crystal, symmetry, case, functional, result
trigonal Mg4 Se3 Te1, "P-3m1, #164", -, r2SCAN+rVV10, net magnetic moment μ 0.00 μB per atom
monoclinic O12 Sb1 W2 Y3, "P2, #3", "V_W^{×}, W-rich chemical potentials", DFT-r2SCAN, formation energy E_f 6.30 eV